First-principles data

compound  symmetry  functional  result
Nb3Sb  Pm-3n  r2SCAN  Nb phonon band center 176 cm^-1; Sb phonon band center 154 cm^-1
PdGeO4  C2/m  r2SCAN+rVV10  Pd phonon band center 282 cm^-1; Ge phonon band center 263 cm^-1; O phonon band center 512 cm^-1
Ca3Cu2Zn2As4  P-3m1  r2SCAN  first moment of the normalized phonon density of states 153 cm^-1; Debye temperature θD from the average phonon frequency 294 K; max. phononic bandgap width 0 cm^-1; zero-point vibrational energy 28.5 meV/atom; specific isochoric heat capacity cv at T = 298 K 0.385 J/(g K)
Ba4RhO6  R-3c  r2SCAN  first moment of the normalized phonon density of states 238 cm^-1; Debye temperature θD from the average phonon frequency 456 K; max. phononic bandgap width 19 cm^-1; zero-point vibrational energy 44.2 meV/atom; specific isochoric heat capacity cv at T = 298 K 0.321 J/(g K)